First-principles data

SrCaSn₄Se₆ (space group C2/m) / HSE03 (remark: doubtful: it includes the strain energy of another functional's geometry) / energy relative to the composition-weighted average of CaSn₂Se₃ and SrSn₂Se₃ in their Immm forms: -3.580 meV per atom